{"compound": "amorphous InGaZnO4 of low density (5.53 g/cm³)", "system": "H atom (of a hydroxyl; nearest O at 0.968 and 2.24 Å; its O has Zn at 2.05 Å (which has 4 O), In at 2.16 Å (6 O), In at 2.57 Å (6 O)) at interstitial H (charge +1; as a hydroxyl; nearest metals Zn at 2.4 Å, In at 2.6 Å, In at 2.7 Å, Ga at 2.9 Å and In at 3.4 Å)", "method": "HSE06 on r²SCAN geometries", "remark": "such values missed their lab check, which had only other elements; a learned potential made the glass; includes a lasting rearrangement of the glass", "quadrupolar coupling C_Q(²H) [MHz]": 0.299, "quadrupole asymmetry parameter η": 0.01}
{"compound": "amorphous In-Ga-Zn-O (In:Ga:Zn = 5:1:3)", "system": "H atom (of a hydroxyl; nearest O at 0.978 and 2.00 Å; its O has In at 2.18 Å (which has 6 O), Zn at 2.20 Å (6 O), In at 2.25 Å (6 O)) at interstitial H (charge +1; as a hydroxyl; nearest metals In at 2.6 Å, Zn at 2.6 Å, In at 2.6 Å, In at 2.6 Å and In at 2.7 Å)", "method": "LAK on r²SCAN geometries", "remark": "such values missed their lab check, which had only other elements; a learned potential made the glass", "quadrupolar coupling C_Q(²H) [MHz]": 0.252, "quadrupole asymmetry parameter η": 0.05}